First-principles data

Formula; Symmetry; Method; Result
triclinic Ag₃AlF₈; P1, triclinic; HSE06; "max abs(m) in Ag atomic spheres 0.62 μ_B; max abs(m) in F atomic spheres 0.21 μ_B"
monoclinic BaCuFeF₇; C2, monoclinic; HSE06; "max abs(m) in Fe atomic spheres 4.07 μ_B; max abs(m) in Cu atomic spheres 0.81 μ_B; max abs(m) in F atomic spheres 0.12 μ_B"
AuP2O6; C2/c; HSE06; max abs(m) in Au atomic spheres 0.59 μ_B
monoclinic In₃CrO₆; P2₁/c, monoclinic; HSE06; max abs(m) in Cr atomic spheres 2.44 μ_B
KNiRhF5; Imma; HSE06; "max abs(m) in Ni atomic spheres 1.75 μ_B; max abs(m) in Rh atomic spheres 0.29 μ_B"
triclinic BiMnNbO₅; P1̄, triclinic; HSE06; max abs(m) in Mn atomic spheres 4.21 μ_B
monoclinic CoBr₂·6H₂O; C2/m, monoclinic; HSE06; max abs(m) in Co atomic spheres 2.62 μ_B
Sr2InN2; Cmce; HSE06; max abs(m) in N atomic spheres 0.15 μ_B
Ti3Cu4Si4; Immm; HSE06; max abs(m) in Ti atomic spheres 0.57 μ_B
monoclinic C₁₄H₁₀CuO₄; P2₁/c, monoclinic; HSE06; max abs(m) in Cu atomic spheres 0.75 μ_B
Cs3KCo2Br8; P-3m1; HSE06; max abs(m) in Co atomic spheres 2.60 μ_B
rhombohedral CaBi(BO₃)₂; R3̄, rhombohedral; HSE06; "max abs(m) in Bi atomic spheres 0.13 μ_B; max abs(m) in O atomic spheres 0.10 μ_B"